| Compound | Case | Theory | Remark | Base-10 logarithm of the desorption rate constant in s⁻¹ at 200 °C | Base-10 logarithm of the desorption rate constant in s⁻¹ at 300 °C | Base-10 logarithm of the desorption rate constant in s⁻¹ at 400 °C |
|---|---|---|---|---|---|---|
| Al(N(CH$_{3}$)$_{2}$)2Cl surface species on the Al-terminated (110) facet of Al$_{3}$Ta | - | detailed balance with unit sticking on RPBE//rev-vdW-DF2 | the same calculation in rev-vdW-DF2 missed its lab check on binding energies | 4.2 | 6.9 | 8.8 |
| Si$_{2}$H$_{6}$/ScSi(010) (Sc/Si-terminated, axis convention c < a < b) | - | detailed balance with unit sticking on RPBE//rev-vdW-DF2 | the same calculation in rev-vdW-DF2 missed its lab check on binding energies | 7.0 | 8.8 | 10.1 |
| MoO2I adsorbed on Mo(321) | - | detailed balance with unit sticking on RPBE//rev-vdW-DF2 | the same calculation in rev-vdW-DF2 missed its lab check on binding energies; some starts fell apart, so it may be short-lived | -32.8 | -23.8 | -17.5 |
| SiF$_{3}$CH$_{3}$ adsorbed on C54-TiSi$_{2}$(111) with Si termination | - | detailed balance with unit sticking on optB88-vdW//rev-vdW-DF2 | the same calculation in rev-vdW-DF2 missed its lab check on binding energies | 12.2 | 12.7 | 13.0 |
| Cu(111) with adsorbed cyclo-C(O)CH$_{2}$CHCHCHCHCHCH | - | detailed balance with unit sticking on r2SCAN+rVV10//rev-vdW-DF2 | the same calculation in rev-vdW-DF2 missed its lab check on binding energies | -1.7 | 1.8 | 4.2 |
| Ru(dmbd)(CO)3 adsorbed on Ru(10-11) | dmbd: 2,3-dimethylbutadiene | detailed balance with unit sticking on RPBE//rev-vdW-DF2 | the same calculation in rev-vdW-DF2 missed its lab check on binding energies; some starts fell apart, so it may be short-lived | 4.0 | 6.9 | 8.9 |
| HN(CH$_{3}$)$_{2}$(ads) on Si-terminated MoSi$_{2}$(112), tetragonal phase | - | detailed balance with unit sticking on RPBE//rev-vdW-DF2 | the same calculation in rev-vdW-DF2 missed its lab check on binding energies | 10.8 | 11.8 | 12.5 |
| AlCpI2 adsorbed on Al/Sc-terminated Al3Sc(111) | - | detailed balance with unit sticking on rev-vdW-DF2 | this method missed its lab check on binding energies | -8.2 | -3.8 | -0.7 |